| compound | symmetry | system | theory | remark | result |
|---|---|---|---|---|---|
| monoclinic HfO2 | P21/c | Nb on Hf's site next to a vacancy of O, on the O site with 4 Hf neighbours at a mean 2.20 Å, net spin 2 μB at charge -1 and 1 μB at charge -2 | HSE06 + one-dimensional multiphonon theory | such values missed their lab check badly, and real capture can be far faster | σn (direct multiphonon, 300 K, q = -1) 7.6e-18 cm²; σn (direct multiphonon, 150 K, q = -1) 1.1e-18 cm²; σn (direct multiphonon, 450 K, q = -1) 2e-17 cm²; nonradiative electron capture coefficient at 300 K, direct multiphonon emission, for a center initially in charge state -1 7.1e-11 cm³/s; local Arrhenius activation energy of the electron-capture cross-section σn at about 300 K, trap charge -1 before capture 0.07 eV |
| Al(Me-amd)(C2H5) adsorbed on Al-terminated θ-CuAl2(001) | - | Me-amd: N,N'-dimethylacetamidinate | r2SCAN+rVV10//rev-vdW-DF2 | the same calculation in rev-vdW-DF2 missed its lab check | formation energy relative to Al(s), CH4(g), NH3(g) and H2(g) 3.96 eV |
| amorphous InGaZnO4 (cooled at 270 K/ps) | - | O atom (neighbours Zn at 1.86 Å (which has 3 O), Ga at 1.88 Å (3 O), Zn at 1.93 Å (4 O); 2.49 Å from the defect) at an O vacancy (charge +1; the missing O was bonded to 1 Ga and 2 Zn; nearest metals Ga at 1.6 Å, Zn at 2.0 Å, Zn at 2.4 Å, Ga at 2.7 Å and Ga at 2.7 Å) | HSE06 on r2SCAN geometries | not checked against measurements; a learned potential made the glass; this form is never the stable one in HSE06 | oxygen-17 isotropic hyperfine coupling (HFC) -79.0 MHz; smallest-magnitude principal value of the ¹⁷O hyperfine tensor -66.0 MHz; principal ¹⁷O hyperfine coupling constant of intermediate magnitude -67.0 MHz; principal value of A(¹⁷O) with the largest magnitude -104 MHz |
| bare copper(111) | - | tetraisopropoxohafnium adsorbed on a full inhibitor layer of acetylacetone (enol) (bound by Hacac → C5H7O2* + ½ H2; 2.7 per nm²), 1.48 nm² periodic slab model | rev-vdW-DF2//r2SCAN+rVV10 | not checked against measurements; the inhibitors move aside, over an unknown barrier | non-dissociative adsorption energy (negative if bound) -0.74 eV |
| pristine C54-TiSi2(001) | - | reaction EtOH → C2H5O* + H* (by C-H scission, with further changes of bonds; EtOH = ethanol), 1.57 nm² periodic slab model | optB88-vdW//r2SCAN+rVV10 | not checked against measurements; other bonds change too; the slab has a lower form | E(adsorbed products) − E(separated reactants) -0.24 eV |
| monoclinic (P21/c) ZrO2 with Sr on 3.12% of the cation sites and Mo on 3.12% of the cation sites | - | stress-free, one quasi-random Zr30SrMoO64 cell | r2SCAN+rVV10 | not checked against measurements | shortest pseudocubic lattice parameter 5.136 Å; intermediate pseudocubic lattice parameter 5.245 Å; longest cell edge in the pseudocubic setting 5.280 Å |
| Si0.5Ge0.5(100)-(2×1) with Cl-capped dimers (one Cl per dimer atom) and adsorbed HCOOH | - | adsorbed without dissociation, 0.82/nm² | RPBE-D3//r2SCAN+rVV10 | not checked against measurements; one random arrangement of the alloy | adsorption energy (negative if bound) -0.25 eV |
| gaseous CF2Cl | - | name: chlorodifluoromethyl radical | ωB97X-D3(BJ) | - | zero point energy (ZPE) 0.286 eV |